DFT results

Task: estimate the r²SCAN-D4/SMD//B3LYP-D4 result for attack by H$_2$O$_2$, with retention of its O–O bond, that ruptures the Ge–O bond of a GeCl$_3$-OGeH$_3$ cluster representing GeO$_2$ in aqueous medium (3 further explicit waters, etchant at 1 mol/L, associative path) (remark: this method missed its lab check).
Answer: ΔG‡(25 °C, largest rise from reactants or any earlier minimum) 45.9 kJ mol⁻¹ and log10 of the reaction rate per bond in 1/s from the Eyring equation at 25 °C with 1 M etchant 4.8

Task: estimate the rev-vdW-DF2 with spin-orbit coupling result for a 5-layer stack of BN in Ab Bc Ca Ab Ca stacking (sites lettered from the bottom, anions in capitals) (remark: not checked against measurements).
Answer: VBM at K relative to the vacuum level above -5.755 eV, fraction of the VBM probability density in layer 1 from the bottom 100 %, fraction of the VBM probability density in layer 2 from the bottom 0.00 %, fraction of the VBM probability density in layer 3 from the bottom 0.00 %, fraction of the VBM probability density in layer 4 from the bottom 0.00 % and fraction of the VBM probability density in layer 5 from the bottom 0.00 %

Q: What does HSE06 on r²SCAN geometries give for germanium [Fd-3m] (under a constant hydrostatic pressure of 4 GPa, in shear on (111) along [11-2], other stresses relaxed, stress and strain counted from the hydrostatic state) (remark: not checked against measurements; a rough estimate, from a coarse k-mesh)?
A: The ideal shear strength (estimated at the r2SCAN peak strain) is 6.68 GPa.

Task: estimate the HSE06 on r²SCAN geometries result for an O atom (bonded to 2 In and 2 Ga; 2.67 Å from the defect) at interstitial H (charge -1; as H on metal; nearest metals In at 1.7 Å, Ga at 2.3 Å, In at 3.0 Å, Ga at 3.2 Å and Ga at 3.2 Å) in amorphous In-Ga oxide (In:Ga = 3:1) (remark: such values missed their lab check; a learned potential made the glass; the structure isn't a minimum in HSE06; usually not the lowest form at this charge; includes a lasting rearrangement of the glass).
Answer: nuclear quadrupole coupling constant C_Q of ¹⁷O -2.65 MHz

Q: What does ωB97M-V/SMD//B3LYP-D4 with no outer waters give for the aqueous conversion of [Ti(C6H4O2)(OH)3(H2O)]⁻ (distorted octahedral, singlet, ligand bound by 2 phenolic O) to [Ti(C6H4O2)(OH)3]⁻ (trigonal bipyramidal, singlet, ligand bound by 2 phenolic O) (balanced by liquid water; ligand, in any protonation state: catecholate) (remark: not checked against measurements)?
A: The change in standard Gibbs free energy at 25 °C is -5.2 kJ mol⁻¹.

Task: estimate the transition-state theory on ωB97M-V//PBE0-D3(BJ) result for the gas-phase reaction Co(MeCp)(C2H4)2 + H2 → CoH(C2H4)2 + MeCpH (remark: not checked against measurements; spin-contaminated; the products need a change of spin; a lower saddle may have been missed; oxidative addition wasn't searched).
Answer: lg(k′/s⁻¹) at 200 °C and 100 Pa coreactant partial pressure, pseudo-first-order -19.1, lg(k′/s⁻¹) at 300 °C and 100 Pa coreactant partial pressure, pseudo-first-order -14.8 and lg(k′/s⁻¹) at 400 °C and 100 Pa coreactant partial pressure, pseudo-first-order -11.9

Q: What does rev-vdW-DF2 give for SiO/Ru(10-15)?
A: The shortest O–Ru bond length between adsorbate and surface is 2.19 Å, the shortest Si–Ru bond length between adsorbate and surface is 2.38 Å and the adsorbate O–Si bond length is 1.67 Å.

Task: estimate the r²SCAN with semicore states result for a Ga atom (bonded to 5 O at 1.88 to 1.97 Å) in amorphous Ga$_2$O$_3$ (a-Ga$_2$O$_3$) (defect-free, quenched sample 2) (remark: such values missed their lab check; a learned potential made the glass).
Answer: ⁷¹Ga C_Q 22.0 MHz

Q: What does rev-vdW-DF2 give for dinickel silicide(011) surface [Pnma] (outer planes as cut: Ni2/Ni2/Ni2/Ni2 at depths of 0.0/0.9/1.2/2.0 Å, axes: 5.0 × 3.7 × 7.0 Å) (remark: not checked against measurements)?
A: The E$_{vac}$ − E$_F$ is 4.59 eV.
In experiments on Ni2Si (Pnma), the work function is 4.94 eV.

Q: What does ωB97M-V//ωB97X-D3(BJ) give for gaseous SnF4(SMe2) (name: (dimethyl sulfide)tetrafluorotin)?
A: The S 3p character of the vertically ionized orbital is 69 %, the F 2p character of the vertically ionized orbital is 13 %, the H 1s character of the vertically ionized orbital is 10 % and the RMS radius of the orbital vacated by vertical ionization is 1.8 Å.

Q: What does HSE06-D3(BJ)//r²SCAN+rVV10 give for the reaction O-H* + Hf(NMe2)4 → O-Hf(NMe2)3* + HNMe2 (Hf(NMe2)4 = tetrakis(dimethylamido)hafnium) at a full inhibitor layer of aniline (bound by aniline + OH* → C6H6N* + H2O; 4.2 per nm²) on amorphous HfO2 with 6.7 OH per nm² (1.19 nm² cell) (remark: not checked against measurements; a surface atom is drawn up, over an unknown barrier; an unconfirmed saddle; one patch of a glass that a learned potential made)?
A: The ΔE$_{TS}$ (vs. separated reactants) is 1.81 eV, the activation barrier from the adsorbed state is 2.60 eV and the ΔE$_{TS}$ = E$_{TS}$(with inhibitor) − E$_{TS}$(without inhibitor), best site on each surface is 3.86 eV.

Task: estimate the r²SCAN on r²SCAN+rVV10 geometries result for an O atom (bonded to O and Al of the surface) of adsorbed atomic O on bare alpha-Al$_2$O$_3$ (0001) (coverage 0.73 per nm²) (remark: less sure, as electrons probably drifted into a level that the hole pulls down).
Answer: atoms-in-molecules (AIM) charge on O with the core vacancy present and its charge counted -0.39 e and Bader electrons gained by the adsorbate upon core-hole creation (overestimates the charge transfer) 0.71